Simulation summary

crystal	space group	case	theory	result
Al2O3	-	recoiling O atom, corundum structure, bonded to 4 Al, 190-atom cell at 0 K, kicked about 3° off [0001], 49° from pointing at a bonded neighbour, on a line that passes 0.3 Å from the O atom 4.3 Å ahead	r2SCAN molecular dynamics	max. PKA displacement (E_PKA = 11.9 eV) 1.30 Å; max. PKA displacement (E_PKA = 14.3 eV) 1.45 Å; max. PKA displacement (E_PKA = 17.2 eV) 1.63 Å; max. PKA displacement (E_PKA = 20.6 eV) 1.84 Å; max. PKA displacement (E_PKA = 24.8 eV) 2.17 Å; max. PKA displacement (E_PKA = 29.7 eV) 2.69 Å
Ge	Fd-3m	recoiling Ge atom, bonded to 4 Ge, 144-atom cell at 0 K, kicked along [-1 -0.52 -0.09], 43° from pointing at a bonded neighbour, on a line that passes 1.2 Å from the Ge atom 3.8 Å ahead	r2SCAN molecular dynamics	max. PKA displacement (E_PKA = 6.91 eV) 1.99 Å; max. PKA displacement (E_PKA = 8.29 eV) 2.36 Å; max. PKA displacement (E_PKA = 9.95 eV) 2.69 Å; max. PKA displacement (E_PKA = 11.9 eV) 2.96 Å; max. PKA displacement (E_PKA = 14.3 eV) 3.20 Å; max. PKA displacement (E_PKA = 15.7 eV) 3.31 Å
hexagonal silicon carbide	P63mc	recoil event initiated on the carbon sublattice, 4H stacking, struck atom on one of the non-equivalent sites with 4 Si first neighbours, 0 K cell of 192 atoms, knock-on direction [0.59 -1 0.41 -0.04], tilted 34° from the vector to a bonded neighbour, C atom 3.0 Å ahead along the recoil line and 0.4 Å off it	r2SCAN molecular dynamics	max. PKA displacement (E_PKA = 29.7 eV) 4.83 Å
silicon nitride	-	recoil event initiated on the silicon sublattice, structure: β-Si3N4, coordination: 4 N, cell: 182 atoms, temperature: 0 K, knock-on direction: [-0.9 -0.1 1 -0.09], angle from direction to a bonded neighbor: 56°, impact parameter: 1.3 Å to N 3.0 Å ahead	r2SCAN molecular dynamics	max. PKA displacement (E_PKA = 35.7 eV) 3.15 Å; max. PKA displacement (E_PKA = 42.8 eV) 3.72 Å; max. PKA displacement (E_PKA = 51.4 eV) 4.56 Å; max. PKA displacement (E_PKA = 61.6 eV) 4.90 Å; max. PKA displacement (E_PKA = 74 eV) 5.51 Å; max. PKA displacement (E_PKA = 81 eV) 10.42 Å